At the r2SCAN+U+rVV10 level, Ra3Cr2WO9 (R-3m) shows a formation energy per atom of -2.7 eV atom⁻¹. At the r2SCAN+U level, Mn5Br8 (C2/m) shows a formation energy per atom of -1.1 eV atom⁻¹.